Task: estimate the HSE result for P-site Ge (Ge_P) in LaPS (space group Pnma) (1 of 8 replaced) (remark: doubtful: a hybrid seldom loses a moment, so this one has probably kept a false state from its start).
Answer: theoretical HOMO-LUMO gap 0.000 eV, net spin magnetization integrated over the cell 0.000 μ_B and max. atomic spin moment ms 0.000 μ_B

Task: estimate the DFT-LDA result for CdHgSSe (space group Cm).
Answer: theoretical HOMO-LUMO gap 0.000 eV

Task: estimate the HSE result for a neutral Tl-on-S antisite in chalcopyrite CuTlS2 (space group I-42d) (32-atom cell).
Answer: theoretical HOMO-LUMO gap 0.000 eV

Task: estimate the DFT-LDA result for a neutral missing S atom (V_S) in a sheet of MnS2 (calculated in a cell of 36 atoms) (remark: doubtful: the moment doesn't fit the electron count, so bands are partly filled on this k-mesh).
Answer: theoretical HOMO-LUMO gap 0.000 eV